Task: estimate the HSE06 hybrid DFT result for the F-decorated V_N near the interface between Si3N4 and the polar GaN surfaces (interface 1, GaN (0001) (Ga face)/amorphous Si3N4, d = 1.2 Å into the Si3N4) (remark: one site in one model; a metastable level; this method missed its lab check).
Answer: transition level above valence band of GaN (+2/+1) 2.61 eV and transition level above valence band of GaN (+1/0) 2.01 eV

Task: estimate the r2SCAN meta-GGA result for a Ga vacancy near the interface of pseudomorphic Al0.25Ga0.75N on GaN(0001) (6.1 Å into the Al0.25Ga0.75N from interface 2, the N face, (000-1), of GaN against Al0.25Ga0.75N, at a site bonded to 4 N) (remark: one site in one model; one charge is only metastable; the defect moves or rebonds away from this site; includes a wider rearrangement of the stack; a broken-symmetry spin state; the same calculation in HSE06 missed its lab check).
Answer: transition level above valence band of GaN (+2/+1) -0.41 eV

Q: What does HISS give for interstitial hydrogen close to the interface between HfO2 and GaN(0001) (amorphous HfO2 side of interface 1, 1.3 Å in, GaN Ga face (0001), bonds to 1 O when q = +1, to 2 Hf when q = -1) (remark: one site in one model; a metastable level in HSE06; includes a wider rearrangement of the stack; the H stays a proton, with its electrons on the stack's own atoms; not converged with the cell's size; the same calculation in HSE06 missed its lab check)?
A: The transition level above valence band of GaN (0/-1) is 2.23 eV.

Q: What does HISS give for Ga-vacancy defect near the interface of a pseudomorphically strained Al0.5Ga0.5N epilayer on GaN(0001) (GaN side of interface 1, the Ga-face (0001) of GaN facing Al0.5Ga0.5N, 6.2 Å in, 4 N neighbours) (remark: one site in one model; the same calculation in HSE06 missed its lab check)?
A: The transition level above valence band of GaN (0/-1) is 1.80 eV, the transition level above valence band of GaN (-1/-2) is 2.28 eV and the transition level above valence band of GaN (-2/-3) is 2.70 eV.

Q: What does r2SCAN meta-GGA give for Ga_Si near the SiO2/GaN polar-face interfaces (SiO2/GaN interface #1 (Ga-polar, (0001)), 3.5 Å on the amorphous SiO2 side, bonded to 4 O) (remark: one site in one model; the same calculation in HSE06 missed its lab check)?
A: The transition level above valence band of GaN (0/-1) is 0.14 eV.

Q: What does HISS give for interstitial hydrogen close to the interface between Al2SiO5 and GaN(0001) (2.4 Å into the GaN from interface 2, the N face, (000-1), of GaN against Al2SiO5, bonded to 1 Ga + 1 N at charge +1, bonded to 2 Ga at charge -1) (remark: one site in one model; the same calculation in HSE06 missed its lab check)?
A: The transition level above valence band of GaN (+1/-1) is 3.76 eV.

Q: What does HISS give for oxygen vacancy (V_O) in the vicinity of the Al2O3/GaN(0001) interface (interface 1, GaN (0001) (Ga face)/amorphous Al2O3, d = 4.8 Å into the Al2O3) (remark: one site in one model; a metastable level in HSE06; the same calculation in HSE06 missed its lab check)?
A: The transition level above valence band of GaN (+1/0) is 2.04 eV.